First-principles data

formula; system; functional; remark; result
amorphous SiO2 with 4.1 OH per nm²; "C atom (in a molecule with no bond to the surface; bonded to 3 H and C; one of 3 alike) of intact adsorbed tBuCOOH, coverage 0.69 per nm²"; r²SCAN ΔSCF on r²SCAN+rVV10 geometries; "not checked against measurements; one small patch, and a learned potential made the glass; the surface is metastable, as it has a lower form"; "core-level C 1s binding-energy shift (relative to C bonded to 3 H and C in gaseous tBuCOOH, a mean over 3 such atoms) -0.50 eV; initial-state part of the C 1s shift (relative to C bonded to 3 H and C in gaseous tBuCOOH, a mean over 3 such atoms) 0.17 eV; final-state (screening) part of the C 1s shift (relative to C bonded to 3 H and C in gaseous tBuCOOH, a mean over 3 such atoms) -0.67 eV"
HfO₂(001) (monoclinic, hydroxylated, bridging OH at 7.6 nm⁻²); C atom (bonded to 3 H and C) of intact adsorbed EtOH, surface coverage 0.95 nm⁻²; HSE06 ΔSCF on r²SCAN+rVV10 geometries; not checked against measurements; C 1s XPS binding-energy shift relative to C bonded to 3 H and C in ethanol vapor -0.12 eV
clean surface of Al₂O₃ in the amorphous phase; C atom (bonded to 2 O and C) of intact adsorbed acetic acid, surface coverage 0.90 nm⁻²; HSE06 ΔSCF on r²SCAN+rVV10 geometries; "not checked against measurements; one small patch, and a learned potential made the glass; at best metastable, as a reacted form is lower; less sure, as electrons probably drifted into a level that the hole pulls down"; ΔEB(C 1s) relative to C coordinated by 2 O and one C in AcOH gas 0.72 eV